Simulation summary

We ran r2SCAN on KAg2Se2 (P4/mmm) (no spin) and found that its ΔE<sub>f</sub> is -0.5 eV atom⁻¹.